Compound; Space group; System; Functional; Theoretical largest eigenvalue gap in the neighborhood of the Fermi level [eV]; Theoretical energy separation between the highest filled and lowest empty states [eV]; net magnetic moment of the simulation cell (spin only) [Bohr magnetons]; Largest local magnetic moment (spin contribution) [Bohr magnetons]
GeS2O8; C2/m; oxygen-site fluorine (F_O) (site 2 of 3), sublattice concentration 1/24; r2SCANh; 2.149; 1.797; 1; 0.280